pyrrole adsorbed on bare cubic TaN(100), distorted (coverage 0.65 per nm², intact) was studied in vdW-DF2 (remark: the thin slab distorts; the surface is metastable, as it has a lower form), where its minimum C-Ta distance between adsorbate C and surface Ta equals 2.35 angstrom.